{"formula": "Cu2GaRhO4", "sg": "P-3m1", "case": "temperature: 300", "xc": "DFT-HSE06", "lattice contribution to the thermal conductivity at 300 K, maximum over all directions (Boltzmann transport, HSE06) [W/m·K]": 47.37, "average isotopically pure lattice thermal conductivity at 300 K (BTE, HSE06) [W/m·K]": 40.13, "fraction of the scattering of heat-carrying phonons arising from four-phonon (4ph) processes in an HSE06 Boltzmann transport calculation at 300 K [%]": 8.4, "phonon mean free path at which the normalized cumulative κL reaches 0.5 (BTE with HSE06, T = 300 K) [nm]": 142.4, "κph(300 K) along a from HSE06 Boltzmann transport calculations [W/m·K]": 35.27, "bb component of the lattice thermal conductivity tensor at 300 K (BTE with HSE06 force constants) [W/m·K]": 35.27}
{"formula": "PdSiSe", "sg": "Pca2₁", "xc": "r2SCAN+rVV10", "heat of formation [eV per atom]": -0.48}
{"formula": "Sb₂O₃F₃", "sg": "R32", "xc": "r2SCAN+rVV10", "current spin polarisation (positive for majority spin) [%]": 0.00, "√⟨v_F²⟩ [10⁵ m/s]": 6.90, "smallest principal plasma frequency [eV]": 3.22, "bulk resistivity times mean free path, ρ0λ [10⁻¹⁶ Ω m²]": 29.2, "best-axis ρλ product [10⁻¹⁶ Ω m²]": 24.2, "ρ × λ (worst-case axis) [10⁻¹⁶ Ω m²]": 32.6}
{"formula": "TiTaB2", "sg": "Pmc21", "xc": "DFT-PBEsol", "shear modulus [GPa]": 213, "modulus of elasticity in tension [GPa]": 503}
{"formula": "Bi₆SnSb₂Se", "sg": "R3m", "xc": "r2SCAN+rVV10", "visible light transmittance of a film 10 nm thick [%]": 10, "localised surface plasmon Q factor (−ε1/ε2) for 633 nm light": 0.20, "reflectance at 633 nm [%]": 70, "reflectance difference between polarizations at 633 nm [points]": 9, "mean interband contribution to Im ε between 800 and 2500 nm": 54.9, "average C_abs/V of a small sphere in water (λ = 700–1350 nm) [μm² per μm³]": 2.1}
{"formula": "TaO2F", "sg": "P3121", "xc": "DFT-r2SCAN", "Fröhlich αe": 2.55, "binding energy of the large electron polaron [meV]": 213.2, "Fröhlich polaron mass for electrons [m0]": 1.086, "average LO phonon energy [meV]": 81, "electronic dielectric constant used for the polaron calculation": 3.73, "static relative permittivity εs entering the polaron model": 23.3}
{"formula": "IrPt₂TeSe₅", "sg": "Cm", "xc": "DFT-r2SCAN", "shear modulus [GPa]": 32, "modulus of elasticity in tension [GPa]": 80}
{"formula": "YKF₄", "sg": "P4/mmm", "xc": "DFT-r2SCAN", "shear modulus [GPa]": 38, "modulus of elasticity in tension [GPa]": 96}